Calculations on orthorhombic Sc4PSe3 (Cmmm, orthorhombic) with r2SCAN yield a density of 4.64 g/cm³, an energy above competing phases of 7 meV/atom, a cohesive energy of 5.23 eV/atom and a states at Fermi level of 0.47 per eV per atom.

With r2SCAN, we obtain for monoclinic Zr6C5 (C2/m, monoclinic) a density of 6.39 g/cm³, an energy above competing phases of -15 meV/atom, a cohesive energy of 7.53 eV/atom and a states at Fermi level of 0.23 per eV per atom.

Calculations on cubic Mn3AlC (Pm-3m, cubic) with PBEsol yield a density of 6.38 g/cm³, an energy above competing phases of -8 meV/atom and a states at Fermi level of 0.67 per eV per atom.

Calculations on tetragonal YPt2B2C (I4/mmm, tetragonal) with r2SCAN yield a density of 11.04 g/cm³, an energy above competing phases of 63 meV/atom, a cohesive energy of 6.59 eV/atom and a states at Fermi level of 0.37 per eV per atom.

Calculations on cubic CdBe3Te4 (P-43m, cubic) with r2SCAN yield a density of 5.26 g/cm³, an energy above competing phases of 65 meV/atom and a cohesive energy of 3.12 eV/atom.

Calculations on orthorhombic Ni5ZnAl2 (Cmmm, orthorhombic) with r2SCAN yield a density of 7.57 g/cm³, an energy above competing phases of -7 meV/atom and a states at Fermi level of 0.24 per eV per atom.

Calculations on boron subarsenide (B6As) with r2SCAN yield a density of 3.60 g/cm³, an energy above competing phases of -180 meV/atom and a cohesive energy of 5.93 eV/atom. As measured, B6As (R-3m) has a density of 3.583 g/cm³ (boron carbide type, rhombohedral, 300 K, X-ray).

Calculations on tetragonal LuCu2O4 (I4_1/a, tetragonal) with r2SCAN yield a density of 8.22 g/cm³, an energy above competing phases of -67 meV/atom and a cohesive energy of 5.21 eV/atom.

Calculations on InAs2Se6 (C2/c) with r²SCAN+rVV10 yield a density of 4.45 g/cm³, an energy above competing phases of 109 meV/atom, a cohesive energy of 2.93 eV/atom and a states at Fermi level of 0.02 per eV per atom.

With r2SCAN, we obtain for orthorhombic La2Au3In5 (Cmc2_1, orthorhombic) a density of 9.98 g/cm³, an energy above competing phases of -4 meV/atom, a cohesive energy of 3.69 eV/atom and a states at Fermi level of 0.42 per eV per atom.

Calculations on hexagonal NiRh3 (P6_3/mmc, hexagonal) with r2SCAN yield a density of 11.58 g/cm³, an energy above competing phases of 25 meV/atom, a cohesive energy of 5.22 eV/atom and a states at Fermi level of 0.95 per eV per atom.

With r2SCAN, we obtain for monoclinic CuMg2InSe4 (Cm, monoclinic) a density of 4.43 g/cm³, an energy above competing phases of 34 meV/atom and a cohesive energy of 3.46 eV/atom.

With r²SCAN+U, we obtain for rutile CrO2 (P42/mnm) a density of 4.90 g/cm³, an energy above competing phases of -26 meV/atom and a states at Fermi level of 0.14 per eV per atom. In the lab, CrO2 (P42/mnm) shows a density of 4.9 g/cm³.

With r²SCAN+rVV10, we obtain for rhombohedral LiGe3SbTe5 (R3m, rhombohedral) a density of 5.98 g/cm³, an energy above competing phases of 33 meV/atom and a cohesive energy of 3.13 eV/atom.

With r²SCAN+rVV10, we obtain for triclinic Cs12S3I5 (P-1, triclinic) a density of 3.50 g/cm³, an energy above competing phases of 96 meV/atom, a cohesive energy of 2.66 eV/atom and a states at Fermi level of 0.16 per eV per atom.

Calculations on hexagonal Sr2ZnSbP (P-6m2, hexagonal) with r2SCAN yield a density of 4.56 g/cm³, an energy above competing phases of 242 meV/atom, a cohesive energy of 3.03 eV/atom and a states at Fermi level of 0.48 per eV per atom.

With r²SCAN+rVV10, we obtain for tetragonal Cu2MgGeTe4 (I-4, tetragonal) a density of 5.44 g/cm³, an energy above competing phases of 43 meV/atom and a cohesive energy of 3.32 eV/atom.

With r²SCAN+rVV10, we obtain for pyrite-type MgSe2 (Pa-3, cubic) a density of 4.53 g/cm³, an energy above competing phases of -22 meV/atom and a cohesive energy of 3.41 eV/atom.

With r2SCAN, we obtain for orthorhombic InMoO4 (Cmmm, orthorhombic) a density of 6.31 g/cm³ and an energy above competing phases of 28 meV/atom.

Calculations on tetragonal FeOF (P4_2/m, tetragonal) with r²SCAN+U yield a density of 4.61 g/cm³ and an energy above competing phases of 2 meV/atom. Experiment gives FeOF (rutile, P42/mnm) a density of 4.53 g/cm³ (directly observed density).

Calculations on orthorhombic VRh2 (Pnma, orthorhombic) with r2SCAN yield a density of 10.44 g/cm³, an energy above competing phases of 8 meV/atom, a cohesive energy of 5.61 eV/atom and a states at Fermi level of 0.80 per eV per atom.

Calculations on B-Ta2O5 (C2/c) with r²SCAN+rVV10 yield a density of 8.87 g/cm³, an energy above competing phases of -132 meV/atom and a cohesive energy of 7.55 eV/atom. In the lab, Ta2O5 (phase not stated) shows a cohesive energy of 7.16 eV per atom (atomization enthalpy at 298 K, from measured heats, thermochemical cycle). In the lab, Ta2O5 (α, tetragonal) shows a density of 8.53 g/cm³ (X-ray).

With r²SCAN+D4, we obtain for HfAg3 (P4/mmm) a density of 11.52 g/cm³, an energy above competing phases of 114 meV/atom and a states at Fermi level of 0.58 per eV per atom.

With r2SCAN, we obtain for orthorhombic Y3BiO7 (Cmcm, orthorhombic) a density of 6.42 g/cm³, an energy above competing phases of 11 meV/atom and a cohesive energy of 6.12 eV/atom.